Calculated properties

[r2SCAN meta-GGA] ordered PbGe0.5Si4.5C6 (P3m1) (remark: doubtful: it includes the strain energy of another functional's geometry): formation energy referenced to the P-43m phases of PbSi3C4 and GeSi3C4 = 7.146 meV/atom